Calculated properties

Calculations on gaseous Ni(PF3)4 with PBE0-D3(BJ) yield a μ of 0.00 D, an ε_HOMO of -8.21 eV, a calculated ΔE_HOMO-LUMO of 7.26 eV, an E_ZPE of 112.4 kJ/mol, a standard molar entropy at 298 K of 619 J/(mol K) and a harmonic wavenumber of the strongest infrared band of 906 cm⁻¹. With r²SCAN, we obtain for a Ga atom (bonded to 5 O; 3.89 Å from the defect) at an O vacancy holding one H (charge -1; as H on metal; the missing O was bonded to 3 Ga; nearest metals Ga at 1.9 Å, Ga at 1.9 Å, Ga at 2.3 Å, Zn at 3.2 Å and Ga at 3.3 Å) in amorphous ternary oxide containing gallium and zinc in a mole ratio of 2 to 1 (remark: not checked against measurements; a learned potential made the glass; metals trap two of the electrons, and in HSE06 such forms are almost never as stable as charge +1; without the cell's charged background, about 0.2 eV higher per unit of positive charge; with the core hole its sign may differ) an initial-state gallium 1s core-electron binding energy minus its mean value in the film without defects of 0.24 eV and an initial-state Ga 1s core-level binding energy shift relative to the same atom in the defect-free structure of 0.29 eV. Calculations on N1 Ti1 (space group Fm-3m) (stretched along [100] with all other stress components relaxed to a constant 4 GPa hydrostatic pressure, stress and strain in excess of their hydrostatic values) with r²SCAN (remark: past the first instability in r2SCAN) yield a Ti-N bond length (most elongated bond of this type) under a tensile strain of 10% of 2.317 Å, a Ti-N bond length (most elongated bond of this type) under a tensile strain of 12.5% of 2.370 Å, a Ti-N bond length (most elongated bond of this type) under a tensile strain of 15% of 2.422 Å, a Ti-N bond length (most elongated bond of this type) under a tensile strain of 17.5% of 2.475 Å and a Ti-N bond length (most elongated bond of this type) under a tensile strain of 20% of 2.528 Å. With r²SCAN, we obtain for O-vacancy defect near the interface of an amorphous Al2O3 film on amorphous InGaZn4O7 (site with 2 In and 2 Zn neighbors in amorphous InGaZn4O7, 1.4 Å away from interface 2) (remark: one site in one model; a metastable level in HSE06; the glass itself may hold the carrier; the same calculation in HSE06 missed its lab check) a (+1/0) charge transition level above the VBM of amorphous InGaZn4O7 of 1.06 eV. With ωB97M-V//ωB97X-D3(BJ), we obtain for the gas-phase dissociative ionization e⁻ + ZnCl(NC4H8) → Zn(NC4H8) + Cl⁺ + 2 e⁻ (ligand: pyrrolidino) (remark: not checked against measurements) a thermochemical threshold at 0 K of 17.60 eV. With optB88-vdW//rev-vdW-DF2, we obtain for the reaction Ni(CH3CH(CH3)NC(CH2)NCH(CH3)CH3)(iPr-amd)* → Ni(iPr-amd)* + CH3CH(CH3)NC(CH2)NCH(CH3)CH3* on Ni/Si-terminated NiSi(111) (iPr-amd: N,N'-diisopropylacetamidinate) (remark: the same calculation in rev-vdW-DF2 missed its lab check; the barrier may be far too high, as the path may not begin at the reactant's lowest pose) an activation barrier relative to the adsorbed reactant of 0.63 eV. Calculations on MoF5(ads) → MoF4(ads) + F(ads) on the Mo(321) surface with harmonic transition-state theory on optB88-vdW//rev-vdW-DF2 (remark: the same calculation in rev-vdW-DF2 missed its lab check on barriers; it probably has a faster way to split) yield a log₁₀ of the forward rate constant kf (s⁻¹) at 200 °C of 12.5, a log₁₀ of the forward rate constant kf (s⁻¹) at 300 °C of 12.5, a log₁₀ of the forward rate constant kf (s⁻¹) at 400 °C of 12.5, a log10 of the reverse rate coefficient in s⁻¹ per surface site at 300 °C, for unit coverages of the reacting species of -0.3 and a log10 of the fraction of gas-phase collisions with the surface that lead to reaction at 300 °C of 0.0. Calculations on one impact of a neutral 35 eV Ar atom on rearranged form of amorphous SiO2 with F (perpendicular impact on a slab at 0 K, lateral offsets of 0.56 Å from F lying 1.4 Å below the uppermost host atom and 0.92 Å from Si lying 2.3 Å below it, depth negative above that atom) with r²SCAN molecular dynamics (remark: the total energy wasn't well conserved; one trajectory, not a mean; a learned potential made the glass) yield a kinetic energy of the substrate at t = 495.9 fs of 4.10 eV and a kinetic energy of the substrate at t = 537.9 fs of 3.26 eV.